Computed values

HSE06 with spin–orbit coupling gives the Si0.0625Ge0.90625Sn0.03125–Si0.4375Ge0.4375Sn0.125 heterointerface grown on Ge(110) an electron barrier from the first layer into the second of -0.0742 eV, a hole barrier from the first layer into the second of 0.146 eV, a theoretical first layer's gap of 0.672 eV and a theoretical second layer's gap of 0.744 eV.
HSE06 with spin–orbit coupling predicts that the Ge–SiGe (40.625% Ge) heterointerface grown on Ge(001) has an electron barrier from the first layer into the second of -0.432 eV, a hole barrier from the first layer into the second of 0.330 eV, a theoretical first layer's gap of 0.716 eV and a theoretical second layer's gap of 0.614 eV.
a dielectric-dependent hybrid with spin–orbit coupling gives the BaTi0.75Ge0.25O3–CaSnO3 heterointerface grown on BiAl0.25Sc0.75O3(001) (remark: this method failed a lab check: barrier for electrons) an electron barrier from the first layer into the second of 0.689 eV.
HSE06 with spin–orbit coupling gives the InGaAs (31.25% In)–InAlAs (56.25% In) heterointerface grown on InP(001) an electron barrier from the first layer into the second of 0.411 eV, a hole barrier from the first layer into the second of 0.293 eV, a theoretical first layer's gap of 0.589 eV and a theoretical second layer's gap of 1.29 eV.
HSE06 with spin–orbit coupling gives the ZnCdSe (37.5% Zn)–Zn0.5625Cd0.3125Mg0.125S0.3125Se0.6875 heterointerface grown on InP(001) an electron barrier from the first layer into the second of 0.320 eV, a hole barrier from the first layer into the second of 0.175 eV, a theoretical first layer's gap of 1.62 eV and a theoretical second layer's gap of 2.11 eV.
a dielectric-dependent hybrid with spin–orbit coupling gives the SrTiO3–LaAl0.25Ga0.75O3 heterointerface grown on SrTiO3(001) (remark: this method failed a lab check: barrier for electrons) an electron barrier from the first layer into the second of 2.22 eV.
HSE06 with spin–orbit coupling gives the GaAsP (93.75% P)–GaAsP (56.25% P) heterointerface grown on GaAs0.5625P0.4375(001) an electron barrier from the first layer into the second of 0.205 eV, a hole barrier from the first layer into the second of -0.125 eV, a theoretical first layer's gap of 1.88 eV and a theoretical second layer's gap of 1.96 eV.
HSE06 with spin–orbit coupling gives the CdSe–Zn0.5625Cd0.4375Se0.8125Te0.1875 heterointerface grown on Zn0.125Cd0.875Se(001) an electron barrier from the first layer into the second of 0.401 eV, a hole barrier from the first layer into the second of -0.261 eV, a theoretical first layer's gap of 1.37 eV and a theoretical second layer's gap of 1.52 eV.
HSE06 with spin–orbit coupling gives the InAlAs (12.5% In)–AlAs heterointerface grown on In0.125Al0.875As(001) an electron barrier from the first layer into the second of -0.0982 eV, a hole barrier from the first layer into the second of 0.0656 eV, a theoretical first layer's gap of 1.95 eV and a theoretical second layer's gap of 1.91 eV.
HSE06 with spin–orbit coupling predicts that the GaAsP (93.75% P)–Al0.75Ga0.25As0.375P0.625 heterointerface grown on In0.375Al0.625P(001) has an electron barrier from the first layer into the second of -0.117 eV, a hole barrier from the first layer into the second of 0.358 eV, a theoretical first layer's gap of 1.68 eV and a theoretical second layer's gap of 1.93 eV.
HSE06 with spin–orbit coupling gives the InP–In0.5Al0.3125Ga0.1875As heterointerface grown on InP(110) an electron barrier from the first layer into the second of -0.00310 eV, a hole barrier from the first layer into the second of -0.276 eV, a theoretical first layer's gap of 1.38 eV and a theoretical second layer's gap of 1.11 eV.
HSE06 with spin–orbit coupling gives the ZnO–MgZnO (25% Mg) heterointerface grown on GaN(10−10) an electron barrier from the first layer into the second of 0.321 eV, a theoretical first layer's gap of 2.47 eV and a theoretical second layer's gap of 3.03 eV.
HSE06 with spin–orbit coupling gives the Ge–SiGe (46.875% Ge) heterointerface grown on Si0.3125Ge0.6875(001) an electron barrier from the first layer into the second of -0.310 eV, a hole barrier from the first layer into the second of 0.461 eV, a theoretical first layer's gap of 0.699 eV and a theoretical second layer's gap of 0.850 eV.
HSE06 with spin–orbit coupling predicts that the AlGaP (56.25% Al)–AlGaP (43.75% Al) heterointerface grown on GaP(001) has an electron barrier from the first layer into the second of 0.0786 eV, a hole barrier from the first layer into the second of -0.0740 eV, a theoretical first layer's gap of 2.21 eV and a theoretical second layer's gap of 2.22 eV.
HSE06 with spin–orbit coupling predicts that the InSb–InGaSb (87.5% In) heterointerface grown on In0.8125Ga0.1875Sb(001) has an electron barrier from the first layer into the second of -0.0630 eV, a hole barrier from the first layer into the second of 0.0208 eV, a theoretical first layer's gap of 0.0996 eV and a theoretical second layer's gap of 0.0574 eV.
HSE06 with spin–orbit coupling predicts that GaAs/In0.3125Al0.25Ga0.4375P on In0.3125Al0.25Ga0.4375P(001) has an electron barrier from the first layer into the second of 0.147 eV, a hole barrier from the first layer into the second of 0.661 eV, a theoretical first layer's gap of 1.37 eV and a theoretical second layer's gap of 2.18 eV.
HSE06 with spin–orbit coupling gives the GaAsP (81.25% P)–GaAs heterointerface grown on GaP0.875Sb0.125(110) an electron barrier from the first layer into the second of -0.116 eV, a hole barrier from the first layer into the second of -0.531 eV, a theoretical first layer's gap of 2.09 eV and a theoretical second layer's gap of 1.45 eV.
HSE06 with spin–orbit coupling gives the AlAsSb (81.25% Sb)–InAs heterointerface grown on InAs(001) an electron barrier from the first layer into the second of -1.29 eV, a hole barrier from the first layer into the second of 0.116 eV, a theoretical first layer's gap of 1.47 eV and a theoretical second layer's gap of 0.300 eV.
HSE06 with spin–orbit coupling predicts that the InAlAs (25% In)–InAlP (81.25% In) heterointerface grown on InP(001) has an electron barrier from the first layer into the second of -0.260 eV, a hole barrier from the first layer into the second of 0.183 eV, a theoretical first layer's gap of 1.75 eV and a theoretical second layer's gap of 1.68 eV.
HSE06 with spin–orbit coupling gives the GaAsP (18.75% P)–GaAs heterointerface grown on GaAs0.125P0.875(001) an electron barrier from the first layer into the second of -0.0586 eV, a hole barrier from the first layer into the second of -0.121 eV, a theoretical first layer's gap of 1.65 eV and a theoretical second layer's gap of 1.47 eV.
a dielectric-dependent hybrid with spin–orbit coupling gives the β-Ga2O3–β-(Al0.125Ga0.875)2O3 heterointerface grown on β-Al0.75Ga1.25O3(010) an electron barrier from the first layer into the second of 0.245 eV, a theoretical first layer's gap of 5.20 eV and a theoretical second layer's gap of 5.42 eV.
HSE06 with spin–orbit coupling predicts that In0.75Ga0.25As/AlAs0.4375Sb0.5625 on InP(001) has an electron barrier from the first layer into the second of 1.02 eV, a hole barrier from the first layer into the second of 0.00666 eV, a theoretical first layer's gap of 0.448 eV and a theoretical second layer's gap of 1.48 eV.
a dielectric-dependent hybrid with spin–orbit coupling gives SrSnO3/SrZrO3 on SrSnO3(001) (remark: this method failed a lab check: barrier for electrons) an electron barrier from the first layer into the second of 1.73 eV.
HSE06 with spin–orbit coupling predicts that the ZnCdSe (6.25% Zn)–HgMgSe (31.25% Hg) heterointerface grown on Zn0.5625Cd0.4375Se(001) has an electron barrier from the first layer into the second of 0.265 eV, a hole barrier from the first layer into the second of 0.273 eV, a theoretical first layer's gap of 1.34 eV and a theoretical second layer's gap of 1.88 eV.